At the r2SCAN level, BaSrMgP$_2$ [Cm, No. 8] shows a mean separation ⟨d⟩ between barium and its 7 closest neighbors of 3.332 Å and a mean separation ⟨d⟩ between strontium and its 7 closest neighbors of 3.254 Å.